tetragonal silicon ditelluride in I-42d, under uniaxial strain of -0.8% in the [001] direction
functional: PET-OMat-S (machine-learned potential)
average volume per atom: 35.8 A^3/atom

hexagonal GeNiTi in P-62m
functional: r2SCAN-L
ΔEf: -0.61 eV atom⁻¹

hexagonal Si5Ti3 in P-62m, using the Sc3Si5 cell parameters
functional: PBEsol
DOS within ~0.2 eV of EF: 0.762 states/eV per atom

cubic AlMn2Mo in Fm-3m, -4.5% (001) biaxial strain
functional: r²SCAN
remark: doubtful
density: 6.855 g cm⁻³
⟨dNN⟩: 2.643 angstrom
minimum first-shell coordination distance d_min of Mn: 2.643 angstrom
distance from Mn to its farthest first-shell neighbor: 2.643 angstrom
ε⊥ (normal to the (001) plane): 6.819 %

monoclinic nitrogen dioxide, P = 6 GPa
functional: HSE06+D3
computed VBM–CBM gap: 4.05 eV

hexagonal Al3Hf2MnTi in P6mm
functional: SevenNet-l3i5 (machine-learned potential)
ΔEf: -0.29 eV atom⁻¹

trigonal NbS3SeW in P3m1
functional: HSE06+D3(BJ)
ΔEf: -1.04 eV atom⁻¹

triclinic Ge8TaV2W in P-1
functional: N12
DOS within ~0.4 eV of EF: 0.370 states/eV per atom
E_mix (ref. VTaGe4 and VWGe4, both C2/m): -1.745 meV atom⁻¹